Simulation summary

Ba4Bi3SbO12 (space group C2/m); HSE06 with spin–orbit coupling; undoped Seebeck coefficient with scattering by density of states (600 K): -926 μV/K
monoclinic ScAgSrTe$_3$ (space group P2$_1$/m, monoclinic); r2SCAN with spin–orbit coupling (remark: The undoped crystal's own electrons and holes change the coefficient by 10 μV/K or more up to 10¹⁸ per cm³ at 600 K and up to 10¹⁹ at 900 K, and the second set's often at heavier doping and lower temperature too. Those values hang on the gap, and on giving electrons and holes the same relaxation time. r2SCAN usually makes a gap too narrow. HSE06 gives these bands a gap of 0.81 eV); undoped Seebeck coefficient with scattering by density of states (900 K): 3 μV/K
monoclinic BiLa$_3$O$_3$ (space group C2/m, monoclinic); r2SCAN with spin–orbit coupling (remark: The undoped crystal's own electrons and holes change the coefficient by 10 μV/K or more up to 10¹⁸ per cm³ at 600 K and up to 10¹⁹ at 900 K, and the second set's often at heavier doping and lower temperature too. Those values hang on the gap, and on giving electrons and holes the same relaxation time. r2SCAN usually makes a gap too narrow); undoped Seebeck coefficient with scattering by density of states (300 K): 1039 μV/K
alpha-V2O5 (space group Pmmn); r2SCAN with spin–orbit coupling; undoped Seebeck coefficient with scattering by density of states (900 K): -181 μV/K
Ba2P7Cl (space group P21/m); HSE06 with spin–orbit coupling; undoped Seebeck coefficient with scattering by density of states (900 K): -168 μV/K
CaYCuTe2Se (space group Cmcm); r2SCAN with spin–orbit coupling (remark: The undoped crystal's own electrons and holes change the coefficient by 10 μV/K or more up to 10¹⁹ per cm³ at 900 K, and the second set's often at heavier doping and lower temperature too. Those values hang on the gap, and on giving electrons and holes the same relaxation time. r2SCAN usually makes a gap too narrow. HSE06 gives these bands a gap of 1.01 eV); undoped Seebeck coefficient with scattering by density of states (300 K): 468 μV/K
orthorhombic Zr$_6$O$_{11}$ (space group Pmm2, orthorhombic); r2SCAN with spin–orbit coupling (remark: The undoped crystal's own electrons and holes change the coefficient by 10 μV/K or more up to 10¹⁸ per cm³ at 600 K and up to 10¹⁹ at 900 K, and the second set's often at heavier doping and lower temperature too. Those values hang on the gap, and on giving electrons and holes the same relaxation time. r2SCAN usually makes a gap too narrow. HSE06 gives these bands a gap of 1.15 eV); undoped Seebeck coefficient with scattering by density of states (300 K): 254 μV/K
GeSeS (space group P21/c); r2SCAN with spin–orbit coupling; undoped Seebeck coefficient with scattering by density of states (900 K): -914 μV/K
Li3Zn2Sn4 (space group P63/mmc); HSE06 with spin–orbit coupling; undoped Seebeck coefficient with scattering by density of states (300 K): -9 μV/K
3R-CaSi$_2$ (space group R$\bar{3}$m, rhombohedral); HSE06 with spin–orbit coupling; undoped Seebeck coefficient with scattering by density of states (300 K): 37 μV/K; undoped Seebeck coefficient with scattering by density of states (600 K): 80 μV/K; undoped Seebeck coefficient with scattering by density of states (900 K): 79 μV/K
tetragonal Sc$_2$Ca$_2$Si$_2$O (space group I4/mmm, tetragonal); HSE06 with spin–orbit coupling; undoped Seebeck coefficient with scattering by density of states (300 K): 49 μV/K; undoped Seebeck coefficient with scattering by density of states (600 K): 58 μV/K; undoped Seebeck coefficient with scattering by density of states (900 K): 53 μV/K
tetragonal Rh$_5$Sc$_2$GeB$_2$ (space group P4/mbm, tetragonal); r2SCAN with spin–orbit coupling (remark: The undoped crystal's own electrons and holes change the coefficient by 10 μV/K or more up to 10²¹ per cm³ at 300 K, up to 10²¹ at 600 K and up to 10²¹ at 900 K, and the second set's often at heavier doping and lower temperature too. Those values, of which some even have their sign reversed, hang on the overlap, and on giving electrons and holes the same relaxation time. r2SCAN can close a real gap. HSE06 gives these bands no gap); undoped Seebeck coefficient with scattering by density of states (300 K): 0 μV/K; undoped Seebeck coefficient with scattering by density of states (600 K): -7 μV/K